First-principles data

orthorhombic Ga2Se4Sr (#66), p-type transport
functional: HSE06 with spin–orbit coupling
thermopower S with 1e+18 carriers/cm³ at 300 K: 600 μV K⁻¹
thermopower S with 1e+19 carriers/cm³ at 300 K: 403 μV K⁻¹
thermopower S with 1e+20 carriers/cm³ at 300 K: 212 μV K⁻¹
thermopower S with 1e+21 carriers/cm³ at 300 K: 60 μV K⁻¹

X2-O5Sc2Si, p-type transport
functional: HSE06 with spin–orbit coupling
thermopower S with 1e+18 carriers/cm³ at 300 K: 738 μV K⁻¹
thermopower S with 1e+19 carriers/cm³ at 300 K: 539 μV K⁻¹
thermopower S with 1e+20 carriers/cm³ at 300 K: 340 μV K⁻¹
thermopower S with 1e+21 carriers/cm³ at 300 K: 139 μV K⁻¹

tetragonal As2BeGe (#122), p-type transport
functional: HSE06 with spin–orbit coupling
thermopower S with 1e+18 carriers/cm³ at 300 K: 423 μV K⁻¹
thermopower S with 1e+19 carriers/cm³ at 300 K: 237 μV K⁻¹
thermopower S with 1e+20 carriers/cm³ at 300 K: 93 μV K⁻¹
thermopower S with 1e+21 carriers/cm³ at 300 K: 33 μV K⁻¹

tetragonal AgFSSr (#129), conduction electrons
functional: HSE06 with spin–orbit coupling
thermopower S with 1e+18 carriers/cm³ at 300 K: -368 μV K⁻¹
thermopower S with 1e+19 carriers/cm³ at 300 K: -182 μV K⁻¹
thermopower S with 1e+20 carriers/cm³ at 300 K: -55 μV K⁻¹

orthorhombic AgAsCaO4 (#63), p-type transport
functional: r2SCAN with spin–orbit coupling
thermopower S with 1e+18 carriers/cm³ at 300 K: 685 μV K⁻¹
thermopower S with 1e+19 carriers/cm³ at 300 K: 487 μV K⁻¹
thermopower S with 1e+20 carriers/cm³ at 300 K: 293 μV K⁻¹
thermopower S with 1e+21 carriers/cm³ at 300 K: 127 μV K⁻¹

orthorhombic O2Sr (#62), conduction electrons
functional: r2SCAN with spin–orbit coupling
thermopower S with 1e+18 carriers/cm³ at 300 K: -567 μV K⁻¹
thermopower S with 1e+19 carriers/cm³ at 300 K: -370 μV K⁻¹
thermopower S with 1e+20 carriers/cm³ at 300 K: -184 μV K⁻¹
thermopower S with 1e+21 carriers/cm³ at 300 K: -59 μV K⁻¹

monoclinic BaH2O4Sn2 (#11), conduction electrons
functional: HSE06 with spin–orbit coupling
thermopower S with 1e+18 carriers/cm³ at 300 K: -522 μV K⁻¹
thermopower S with 1e+19 carriers/cm³ at 300 K: -326 μV K⁻¹
thermopower S with 1e+20 carriers/cm³ at 300 K: -146 μV K⁻¹
thermopower S with 1e+21 carriers/cm³ at 300 K: -47 μV K⁻¹

triclinic TlC3H2S (#2), p-type transport
functional: r2SCAN with spin–orbit coupling
thermopower S with 1e+18 carriers/cm³ at 300 K: 645 μV K⁻¹
thermopower S with 1e+19 carriers/cm³ at 300 K: 447 μV K⁻¹
thermopower S with 1e+20 carriers/cm³ at 300 K: 252 μV K⁻¹
thermopower S with 1e+21 carriers/cm³ at 300 K: 79 μV K⁻¹